At the r2SCAN+rVV10 level, a (211) slab of Tl2SnTeSe4 [I4/mcm, #140] shows a surface energy γ of 0.38 J/m².

According to r²SCAN, a (110) slab of SrLaZnRuO6 [F-43m, #216] has a surface energy γ of 1.10 J/m².

According to r2SCAN+rVV10, a (22-1) slab of Ge2AsTe6 [C2/c, #15] (remark: perhaps lowered by a distortion) has a surface energy γ of 0.25 J/m².

At the r²SCAN level, the (10-17) surface of Sr2LaN2 [R-3m] (remark: perhaps lowered by a distortion) shows a surface energy γ of 0.75 J/m².

According to r²SCAN, a (10-10) slab of Ta3N [P6_322, #182] has a surface energy γ of 2.96 J/m².

At the r2SCAN+rVV10 level, a (10-17) slab of potassium lanthanum sulfide (KLaS2) [R-3m, #166] shows a surface energy γ of 0.56 J/m².

At the r2SCAN+rVV10 level, the (10-10) surface of MgCdTeS [P3m1] shows a surface energy γ of 0.39 J/m².

At the r2SCAN+rVV10 level, a (310) slab of Fe3Al8 [C2/c, #15] shows a surface energy γ of 1.82 J/m².

According to GGA-PBEsol, the (001) surface of SrTi2As2O [P4/mmm] has a surface energy γ of 0.61 J/m².

According to r²SCAN, a (110) slab of In2AlAs3 [I-4m2, #119] has a surface energy γ of 0.85 J/m².

According to r2SCAN+rVV10, the (102) surface of MgSnP2 [I-42d] has a surface energy γ of 0.93 J/m².

According to r²SCAN, a (331) slab of MgPd2Sb [Fm-3m, #225] (remark: perhaps lowered by a distortion) has a surface energy γ of 0.87 J/m².